Q: What does DFT-r2SCAN give for Li6MgNi7O16 (space group P-1)?
A: The calculated least direct gap is 0.54 eV.